Simulation summary

HSE06 run on ZnGa5O8 (I-4m2), neutral O vacancy (next to 3 Ga and 1 Zn), 28-atom cell finished: N(E) within ~0.4 eV of EF = 0.082 states/eV per atom